r2SCAN predicts that CuCo4InS8 [F-43m] has a theoretical energy gap of 0.8 eV.
G0W0 with spin-orbit coupling gives Ba5Bi2O2 [Ima2] a theoretical energy gap of 1.3 eV.
HSE06 gives monoclinic F7LiV2 [C2/c, #15] a theoretical energy gap of 3.3 eV.
HSE06 predicts that hexagonal RbTe [P63/mmc, #194] has a theoretical energy gap of 0.0 eV.
HSE06 predicts that NaSr2LaTi4O12 [P-42m] has a theoretical energy gap of 3.4 eV.
r2SCANh predicts that monoclinic Al2As3In [Cc, #9] has a theoretical energy gap of 2.2 eV.
GW (G0W0 from r2SCAN) predicts that tetragonal H3NaO3Zn [P42bc, #106] (start: r²SCAN) has a theoretical energy gap of 6.7 eV.
HSE06 gives Bi3B5O12 [Pnma] a theoretical energy gap of 4.8 eV.
HSE06 predicts that cubic AlGd3O [Pm-3m, #221] has a theoretical energy gap of 0.0 eV.
HSE06 predicts that monoclinic Cd2K3O6Sb [C2/m, #12] has a theoretical energy gap of 3.3 eV.
r2SCAN gives orthorhombic CuGa3 [Immm, #71] a theoretical energy gap of 0.0 eV.
r2SCAN+D4 gives orthorhombic AsAuSe [Pca21, #29] a theoretical energy gap of 0.5 eV.